Computed values

GdCuO2 (P63/mmc) by HSE06+SOC → total magnetic moment per atom 1.74 Bohr magnetons per atom
Cs2BaMnBr6 (#164), lattice parameters set to Cs2SrMnBr6 values by r2SCAN → total magnetic moment per atom 0.50 Bohr magnetons per atom